Simulation summary

trigonal InGa4ScN6 (space group #156) by PBEsol -> hole effective mass mh* harmonically averaged over directions 0.643 m₀
Mg3H4O5 (space group P-3m1), -1% uniaxial strain along [1-100] by rev-vdW-DF2 -> hole effective mass mh* harmonically averaged over directions 1.321 m₀, strain energy Es 0.532 meV atom⁻¹, applied uniaxial stress (σ > 0 for tension) -1.706 GPa